Simulation summary

With rev-vdW-DF2, we obtain for NbSe₂H (space group R3m, no. 160) a bulk modulus of 52 GPa.
With hybrid DFT (HSE06), we obtain for Ca₄ZnSe₅ (space group R-3m, no. 166) a theoretical band gap of 2.9 eV.
Calculations on VSb₄ (space group C2/c, no. 15) with DFT (r2SCAN) (remark: doubtful: it relaxed to a cell whose proportions differ from the given one's by over 8%) yield a longitudinal speed of sound in a polycrystal of 3.816 km/s, a transverse speed of sound in a polycrystal of 2.231 km/s and an elastic Debye temperature of 240.1 K.
Calculations on cotunnite-type calcium chloride (space group Pnma, no. 62) with DFT (LDA) (remark: doubtful: it includes the strain energy of another functional's geometry) yield an energy of formation of -2.6 eV/atom. Experimentally, CaCl2 (hydrophilite, Pnnm) has a formation enthalpy of -795.8 kJ/mol (298.15 K).